{"formula": "freestanding (001)-oriented HfO2 thin film 6 cation layers thick, cut from the ferroelectric orthorhombic Pca2_1 phase", "case": "polar axis c, with 2 × (OH⁻ added on the positive face and H⁺ added on the negative face) per 26 Å² cell, faces named by its polarization as cut", "xc": "r²SCAN+rVV10", "remark": "not checked against measurements", "energy of the crystal that it was cut from relative to the bulk monoclinic (P21/c) phase [meV per cation]": 44.8}